Formula	System	Method	Remark	Result
Si$_3$H$_8$ adsorbed on a silicon-terminated CoSi$_2$(111) slab precovered with 5.4 cobalt atoms per nm²	1.12 nm² cell	rev-vdW-DF2	a pose with a barely broken bond is lower; an adsorbed state may be short-lived; it may split as it lands	minimum bond length from adsorbed-species silicon to surface cobalt 2.32 Å; minimum bond length from adsorbed-species hydrogen to surface cobalt 1.53 Å; shortest silicon-silicon bond from adsorbate to surface 2.69 Å; r$_{max}$(Si–H), adsorbate-internal bonds 1.81 Å; longest silicon-silicon bond length in the adsorbate 2.40 Å
SiH$_2$Cl* on acac-precovered CoSi(100) (mixed Co–Si termination, 2.6 acac ligands/nm²)	1.56 nm² cell, acac: acetylacetonate	rev-vdW-DF2	-	minimum bond length from adsorbed-species silicon to surface cobalt 2.21 Å; shortest silicon-silicon bond from adsorbate to surface 2.72 Å; minimum bond length from adsorbed-species hydrogen to surface cobalt 1.54 Å; r$_{max}$(Si–H), adsorbate-internal bonds 1.75 Å; length of the Si–Cl bond in the adsorbed state 2.13 Å